DFT results

## the reaction H2* + F* → HF* + H* on Mo(110) precovered with 7.1 F per nm², 1.12 nm² cell
harmonic transition-state theory on rev-vdW-DF2 results
remark: this method missed its lab check on clean surfaces' barriers; the layer rearranges into a higher form than its reference, and a lower one may exist; an adsorbed state may be short-lived
log10 of the backward rate constant in s⁻¹ (300 °C, per site at unit coverages): 10.1

## monoclinic (P21/c) Hf0.5Zr0.5O2 with Lu on 18.8% of the cation sites and compensating vacancies on 4.69% of the O sites, stress-free, one quasi-random Hf13Zr13Lu6O61 cell
r2SCAN+rVV10 results
remark: not checked against measurements; the monoclinic phase is strongly distorted
shortest edge of the pseudocubic cell: 5.174 Å
middle edge of the pseudocubic cell: 5.182 Å
longest edge of the pseudocubic cell: 5.315 Å